Simulation summary

When BaNbO6TiTl (space group R3m, no. 160) is calculated with r2SCAN, the crystal density is 7.14 g/cc, the energy relative to the most stable decomposition products is 52 meV per atom and the cohesive energy E_c is 6.06 eV atom⁻¹.